Computed values

Bi2NiO6 [P42/mnm], (100) surface
functional: r²SCAN
work function Φ: 6.8 eV

Y2Be2ZrO7 [C2/c]
functional: HSE
calculated Eg (direct): 5.09 eV
calculated E_gap with SO coupling: 4.78 eV